{"formula": "Cs2CrClBr5", "sg": "I4mm", "xc": "PET-OMat-S (machine-learned potential)", "V/N [Å³/atom]": 36}
{"formula": "MoCo5", "sg": "Cmmm", "case": "under biaxial strain of +3% in the (100) plane", "xc": "MACE-MPA-0 (machine-learned potential)", "V/N [Å³/atom]": 12}
{"formula": "SrGaTaO5", "sg": "C2/c", "xc": "r²SCAN", "V/N [Å³/atom]": 14}
{"formula": "anti-CdCl2-type Y2C", "case": "shear strain of +2.25% between the [11-20] and [0001] directions", "xc": "PET-MAD-S 1.6 (machine-learned potential)", "E_strained − E_unstrained [meV atom⁻¹]": 0.287, "shear stress [GPa]": 0.205}
{"formula": "FePtO4", "sg": "Imm2", "xc": "LDA", "remark": "doubtful: it includes the strain energy of another functional's geometry", "E_f [eV per atom]": -1.3}
{"formula": "C4HN5", "sg": "P21/c", "xc": "HSE06+D3(BJ)", "calculated band gap [eV]": 5.2}
{"formula": "Ca2Ni6GaC", "sg": "R-3m", "xc": "MACE-MPA-0 (machine-learned potential)", "bulk modulus B [GPa]": 107}
{"formula": "BeHgGe2As4", "sg": "I-42m", "xc": "rSCAN", "D(E) averaged from about 0.2 eV below to about 0.2 eV above E_F [states/eV per atom]": 0.047}